Calculated properties

Formula	Space group	System	Theory	Remark	Result
(010)-oriented NiV2S4 surface	C2/m, No. 12	7.9 Å film	SevenNet-l3i5 (machine-learned potential)	-	surface energy 0.6 J m⁻²
ScZrCu10	Pmmm, No. 47	neutral interstitial boron (B_i), 24-atom cell, from the pure elements	r²SCAN+SOC	doubtful: it includes the strain energy of another functional's geometry	formation enthalpy 0.5 eV
ZnSn2	Fm-3m, No. 225	lithium substitutional on zinc (Li_Zn), 1 in 8	r²SCAN	doubtful	density of electronic states g(E) within roughly 0.4 eV on either side of the Fermi level 0.306 states/eV per atom
(101)-oriented Mg4AgGa5 surface	P4/mmm, No. 123	11.9 Å film	GGA-PBEsol	doubtful: the cells may differ in a second way, such as a distortion that only some of them made, so their differences needn't come from the stated change	surface energy 0.8 J m⁻²
(10-11)-oriented Nb3N2 surface	R-3c, No. 167	4.3 Å film	HISS	-	density of electronic states g(E) within roughly 0.2 eV on either side of the Fermi level 0.183 states/eV per atom
Rh4CoNi5	C2/m, No. 12	-	AM05	-	net magnetization 0.6 Bohr magnetons per atom
Ir5Rh4	Immm	(001) surface, 22.8 Å film	HISS	-	computed band-gap energy 0.0 eV
Ga5AlSn	P4/mmm, No. 123	lead substitutional on tin (Pb_Sn), 1 in 4	r²SCAN	-	density of electronic states g(E) within roughly 0.4 eV on either side of the Fermi level 0.356 states/eV per atom